Calculated properties

With r²SCAN with HSE06 band edges, we obtain for Sr_La in A-La₂O₃ (growth conditions chosen to minimise the dopant's formation energy, chemical potentials of -4.82 eV (Sr) and -7.53 eV (La) referenced to the elements) (remark: not checked against measurements) a formation energy with Fermi level at valence band top (charge +1) of 0.36 eV, a formation energy with Fermi level at valence band top (charge -1) of 2.06 eV and a formation energy with Fermi level in mid gap of -0.58 eV.

With PBE0-D3(BJ)//ωB97X-D3(BJ), we obtain for the gas-phase dissociative ionization e⁻ + CrOBr2 → CrBr2 + O⁺ + 2 e⁻ (remark: not checked against measurements) a thermochemical threshold energy at 0 K of 18.24 eV.